First-principles data

Task: estimate the DFT-r2SCAN result for Rb2TbGaSi4O12 (C2/c) (remark: 4f levels left out).
Answer: calculated band gap 4.86 eV

Q: What does DFT-HSE06 give for PtSe2 (Pnma)?
A: The calculated band gap is 0.32 eV.
In the lab, PtSe2 (1T, P-3m1) shows a band gap of 0.62 eV (film, bilayer, scanning tunneling spectroscopy).

Task: estimate the DFT-HSE06 result for Mn2PtTe6 (P-31m).
Answer: calculated band gap 0.00 eV

Task: estimate the DFT-HSE06 result for TlPaF6 (R-3m).
Answer: calculated band gap 4.72 eV

Task: estimate the DFT-HSE06 result for TlVCl2F (P4/mmm).
Answer: calculated band gap 2.46 eV

Task: estimate the DFT-r2SCAN result for Na3AgH4 (Pmn21).
Answer: calculated band gap 2.96 eV

Task: estimate the GW (G₀W₀@r2SCAN) result for ordered Mg0.9375Zn0.0625O (P4/mmm).
Answer: calculated band gap 7.42 eV

Q: What does DFT-HSE06 give for Cs4OsH6 (Im-3m)?
A: The calculated band gap is 0.00 eV.

Task: estimate the DFT-HSE06 result for CuCoF5 (C2/c).
Answer: calculated band gap 3.76 eV

Task: estimate the DFT-HSE06 result for Ti2NiPdSn2 (Pm).
Answer: calculated band gap 0.44 eV

Q: What does r2SCAN+rVV10 give for SrHfTe3 (Pnma)?
A: The calculated band gap is 0.00 eV.

Task: estimate the DFT-HSE06 result for MnSn2S3 (Pnma).
Answer: calculated band gap 1.00 eV

Task: estimate the DFT-r2SCAN result for ScZr3P4 (P2/c).
Answer: calculated band gap 0.00 eV

Q: What does DFT-HSE06 give for CH3CeO7S (P43)?
A: The calculated band gap is 4.66 eV.

Task: estimate the DFT-HSE06 result for Sr3PdSi2 (P21/c).
Answer: calculated band gap 0.23 eV

Task: estimate the DFT-HSE06 result for RhIrTe4 (P2/m).
Answer: calculated band gap 0.00 eV